Simulation summary

r2SCAN+rVV10 + harmonic transition-state theory on rescaled r2SCAN geometries and vibrations predicts that diffusion of interstitial F in ZrSi$_2$ (space group Cmcm) (direction of minimum diffusion coefficient: [010]) (remark: not checked against measurements; most of the impurity would be trapped at vacancies, so a measured diffusivity would be lower) has a log₁₀ D (D in m²/s) at 100 °C of -25.5, a log₁₀ D (D in m²/s) at 400 °C of -16.7, a log₁₀ D (D in m²/s) at 800 °C of -12.6, an Arrhenius activation energy E$_a$ of diffusion at 400 °C of 1.47 eV and a common logarithm of the diffusion frequency factor D₀ in m²/s at 400 °C of -5.7. RPBE + harmonic transition-state theory on rescaled r2SCAN geometries and vibrations gives diffusion of interstitial P in TaN (space group P$\bar{6}$m2) (P on the N site with that atom kicked out in the ground state, along the fastest diffusion direction, in the (001) plane) (remark: not checked against measurements; the small cell strains the interstitial, raising its energy; the small cell strains the saddle, raising its energy; a lower path may have been missed; most of the impurity would be trapped at vacancies, so a measured diffusivity would be lower) a log₁₀ D (D in m²/s) at 100 °C of -55.0, a log₁₀ D (D in m²/s) at 400 °C of -33.3, a log₁₀ D (D in m²/s) at 800 °C of -23.4, an Arrhenius activation energy E$_a$ of diffusion at 400 °C of 3.58 eV and a common logarithm of the diffusion frequency factor D₀ in m²/s at 400 °C of -6.5. r2SCAN+rVV10 + harmonic transition-state theory on rescaled r2SCAN geometries and vibrations gives diffusion of interstitial C in NbN (space group P$\bar{6}$m2) (C on the N site with that atom kicked out in the ground state, along the fastest diffusion direction, in the (001) plane) (remark: not checked against measurements; most of the impurity would be trapped at vacancies, so a measured diffusivity would be lower) a log₁₀ D (D in m²/s) at 100 °C of -34.7, a log₁₀ D (D in m²/s) at 400 °C of -22.0, a log₁₀ D (D in m²/s) at 800 °C of -16.2, an Arrhenius activation energy E$_a$ of diffusion at 400 °C of 2.10 eV and a common logarithm of the diffusion frequency factor D₀ in m²/s at 400 °C of -6.3. PBEsol + harmonic transition-state theory on rescaled r2SCAN geometries and vibrations predicts that diffusion of interstitial I in RhSi (space group Pnma) (I sitting on an Si site, Si displaced, lowest-diffusivity direction, parallel to [100]) (remark: not checked against measurements; the lowest interstitial has a host atom off its site, which may take a high barrier to reach; the small cell strains the interstitial, raising its energy; the small cell strains the saddle, raising its energy; one saddle of the network is mostly a move of host atoms, with an assumed prefactor; a lower path may have been missed; most of the impurity would be trapped at vacancies, so a measured diffusivity would be lower) has a log₁₀ D (D in m²/s) at 100 °C of -45.7, a log₁₀ D (D in m²/s) at 400 °C of -28.3, a log₁₀ D (D in m²/s) at 800 °C of -20.2, an Arrhenius activation energy E$_a$ of diffusion at 400 °C of 2.90 eV and a common logarithm of the diffusion frequency factor D₀ in m²/s at 400 °C of -6.6. RPBE + harmonic transition-state theory on rescaled r2SCAN geometries and vibrations gives diffusion of interstitial H in NbSi$_2$ (space group P6$_2$22) (slowest axis, which lies in the (001) plane, without tunneling correction) (remark: not checked against measurements) a log₁₀ D (D in m²/s) at 100 °C of -12.6, a log₁₀ D (D in m²/s) at 400 °C of -9.9, a log₁₀ D (D in m²/s) at 800 °C of -8.6, an Arrhenius activation energy E$_a$ of diffusion at 400 °C of 0.46 eV and a common logarithm of the diffusion frequency factor D₀ in m²/s at 400 °C of -6.4. r2SCAN + harmonic transition-state theory gives diffusion of interstitial N in Ag (space group Fm$\bar{3}$m) (remark: this method missed its lab check on diffusivities) a log₁₀ D (D in m²/s) at 100 °C of -14.9, a log₁₀ D (D in m²/s) at 400 °C of -11.1, a log₁₀ D (D in m²/s) at 800 °C of -9.3, an Arrhenius activation energy E$_a$ of diffusion at 400 °C of 0.64 eV and a common logarithm of the diffusion frequency factor D₀ in m²/s at 400 °C of -6.3. r2SCAN + harmonic transition-state theory predicts that diffusion of interstitial P in AlCo (space group Pm$\bar{3}$m) (remark: not checked against measurements; run without spin, though r2SCAN would give the crystal moments; the small cell strains the interstitial, raising its energy; the small cell strains the saddle, raising its energy; most of the impurity would be trapped at vacancies, so a measured diffusivity would be lower) has a log₁₀ D (D in m²/s) at 100 °C of -9.8, a log₁₀ D (D in m²/s) at 400 °C of -8.7, a log₁₀ D (D in m²/s) at 800 °C of -8.2, an Arrhenius activation energy E$_a$ of diffusion at 400 °C of 0.17 eV and a common logarithm of the diffusion frequency factor D₀ in m²/s at 400 °C of -7.4. r2SCAN+rVV10 + harmonic transition-state theory on rescaled r2SCAN geometries and vibrations predicts that diffusion of interstitial He in Al$_3$Ni$_2$ (space group P$\bar{3}$m1) (direction of maximum diffusivity, which lies in the (001) plane) (remark: not checked against measurements) has a log₁₀ D (D in m²/s) at 100 °C of -37.9, a log₁₀ D (D in m²/s) at 400 °C of -23.2, a log₁₀ D (D in m²/s) at 800 °C of -16.4, an Arrhenius activation energy E$_a$ of diffusion at 400 °C of 2.44 eV and a common logarithm of the diffusion frequency factor D₀ in m²/s at 400 °C of -5.0.